Simulation summary

transition-state theory on optB88-vdW//r2SCAN+rVV10 run on amorphous HfO2 with 6.7×10¹⁴ OH/cm², reaction [C6H6N]* + Hf(OiPr)4 → OiPr* + [C6H6N]Hf(OiPr)3 (Hf(OiPr)4 = tetraisopropoxohafnium) at a full inhibitor layer of aniline (bound by aniline + OH* → C6H6N* + H2O; 4.2 per nm²), surface cell area 1.19 nm², p = 10 Pa (remark: not checked against measurements; crowded by its periodic images; from a constrained structure, not a true saddle; one patch of a glass that a learned potential made; with estimated vibrations) finished: Arrhenius activation energy for reaction from the adsorbed state (250 °C) = 1.66 eV, lg(k/s⁻¹) for the reaction starting from the adsorbed state, 250 °C = -5.1
transition-state theory on optB88-vdW//r2SCAN+rVV10 run on clean TiN(100) surface, reaction [C4H9S]* + Mo(MeCp)(CO)2(NO) → [C4H9S]Mo(MeCp)(CO)(NO)* + CO (Mo(MeCp)(CO)2(NO) = dicarbonyl(methylcyclopentadienyl)(nitrosyl)molybdenum) at a full inhibitor layer of butanethiol (bound by BuSH → C4H9S* + ½ H2; 5.6 per nm²), surface cell area 1.78 nm², p = 10 Pa (remark: not checked against measurements; from a constrained structure, not a true saddle; the reference layer relaxed to a lower form; with estimated vibrations) finished: Arrhenius activation energy for reaction from the adsorbed state (250 °C) = 4.35 eV, lg(k/s⁻¹) for the reaction starting from the adsorbed state, 250 °C = -31.5
transition-state theory on rev-vdW-DF2//r2SCAN+rVV10 run on OCH3-functionalized α-cristobalite SiO2(101) (4.9 groups nm⁻²), reaction Mo(CO)6 → Mo(CO)5* + CO, surface cell area 1.63 nm², p = 10 Pa (remark: this method missed its lab check on sticking probabilities; a lower, reacted state exists) finished: Arrhenius activation energy for reaction from the adsorbed state (250 °C) = 1.41 eV, lg(k/s⁻¹) for the reaction starting from the adsorbed state, 250 °C = -0.8, log10 kr (reverse reaction, kr in s⁻¹) at 250 °C = 9.7, decadic logarithm of the reaction probability per incident molecule at 250 °C = -15.2
transition-state theory on optB88-vdW//r2SCAN+rVV10 run on Cu (111), bare, reaction Ru(chd)(CO)3 → Ru(CO)3* + chd* (Ru(chd)(CO)3 = tricarbonyl(1,3-cyclohexadiene)ruthenium) at a full inhibitor layer of pyridine (bound by pyridine → C5H4N* + ½ H2; 4.7 per nm²), less one molecule per cell,, surface cell area 1.48 nm², p = 10 Pa (remark: not checked against measurements; from a constrained structure, not a true saddle; the inhibitors move aside, over an unknown barrier; with estimated vibrations) finished: Arrhenius activation energy for reaction from the adsorbed state (250 °C) = 2.86 eV, lg(k/s⁻¹) for the reaction starting from the adsorbed state, 250 °C = -13.5, log10 kr (reverse reaction, kr in s⁻¹) at 250 °C = -13.2, decadic logarithm of the reaction probability per incident molecule at 250 °C = -24.4